DFT results

SrMgCdSi₂ [P4₂/mmc, no. 131]
functional: PET-OMat-S (machine-learned potential)
bulk modulus: 52 GPa

SrNiAl₂ [Cmcm, no. 63]
functional: MACE-MPA-0 (machine-learned potential)
bulk modulus: 55 GPa

YScGe2O7 [C2]
functional: MACE-MPA-0+D3(BJ) (machine-learned potential)
bulk modulus: 131 GPa

Ti₃TaTl₂C₂ [P3m1, no. 156]
functional: PET-MAD-S 1.6 (machine-learned potential)
bulk modulus: 123 GPa

GdInSe₂ [R3̄m, no. 166]
functional: MACE-MPA-0 (machine-learned potential)
bulk modulus: 31 GPa

Y6In3O2 [I4/mmm]
functional: r²SCAN
bulk modulus: 70 GPa

NaAgI₆ [P1̄, no. 2]
functional: r²SCAN
bulk modulus: 7 GPa

ScIn₂YN₄ [Pmm2, no. 25]
functional: SOGGA
bulk modulus: 133 GPa

SrNiBr₆ [R3̄, no. 148]
functional: HSE
bulk modulus: 21 GPa

Na₄AuI₂Cl [P1̄, no. 2]
functional: PET-MAD-S 1.6 (machine-learned potential)
bulk modulus: 20 GPa

Cd6LaSc [P4/mmm]
functional: PET-OMAD-S (machine-learned potential)
bulk modulus: 58 GPa

PtAu₃Cu₂Al₁₀ [Amm2, no. 38]
functional: EAM (force field)
remark: doubtful: it relaxed to a cell whose proportions differ from the given one's by over 8%
bulk modulus: 102 GPa

CuAgIn₂S₃Te [Cm, no. 8]
functional: MACE-MPA-0+D3(BJ) (machine-learned potential)
bulk modulus: 56 GPa

BaPbHgO₂Cl₂ [Cm, no. 8]
functional: r²SCAN
bulk modulus: 36 GPa

MnIrCoPb [F4̄3m, no. 216], lattice parameters set to MnIrCoGe values
functional: HSE
bulk modulus: 325 GPa

Ni8Al [I4/mmm]
functional: GGA-PBEsol
bulk modulus: 219 GPa

ScCu₃P₂ [P3̄m1, no. 164]
functional: HSE
bulk modulus: 119 GPa

LaPtPb₂Si [I4mm, no. 107]
functional: r²SCAN
bulk modulus: 78 GPa

Sc₃Ga [Pm3̄m, no. 221]
functional: vdW-DF-cx
bulk modulus: 67 GPa

Ti₈Pt [I4/mmm, no. 139]
functional: SevenNet-0 (machine-learned potential)
remark: doubtful: it relaxed to a cell whose proportions differ from the given one's by over 8%
bulk modulus: 124 GPa

Co₄Al₃ [I4/mmm, no. 139]
functional: PET-OMat-S (machine-learned potential)
bulk modulus: 143 GPa

LiZrIrSi [F4̄3m, no. 216]
functional: WC
bulk modulus: 168 GPa

YScSi [I4/mmm, no. 139]
functional: PET-OMat-S (machine-learned potential)
bulk modulus: 70 GPa

C₈H₉N₃O₂Se₂ [P1̄, no. 2], lattice parameters set to C₈H₉N₃O₂S₂ values
functional: HSE06+D3(BJ)
bulk modulus: 20 GPa

ordered In₀.₆₂₅Ga₀.₃₇₅P [C2/m, no. 12]
functional: GGA-PBEsol
bulk modulus: 89 GPa

Hg₆TeS₅ [P31m, no. 157]
functional: PET-OMat-S+D3(BJ) (machine-learned potential)
bulk modulus: 52 GPa

SrAg₂Al₂ [P4/nmm, no. 129]
functional: PET-MAD-S 1.6 (machine-learned potential)
bulk modulus: 59 GPa

Ti3VSi2N2 [P-3m1]
functional: PET-OMat-S (machine-learned potential)
bulk modulus: 187 GPa

MnCoP [P6̄2m, no. 189]
functional: r²SCAN
bulk modulus: 171 GPa

Sr₃RhC₃P₂N [Pm, no. 6]
functional: GGA-PBEsol
bulk modulus: 31 GPa

Y2Pt4PbGa [P-31m]
functional: SevenNet-l3i5 (machine-learned potential)
bulk modulus: 113 GPa

PtCuGaMg [F4̄3m, no. 216]
functional: HSE
bulk modulus: 127 GPa